First-principles data

Formula	Space group	expt.	Theory	Incompressibility [GPa]
hauerite (MnS2)	Pa-3	bulk modulus = 76 GPa (hauerite, powder, isothermal, static compression)	PBEsol	163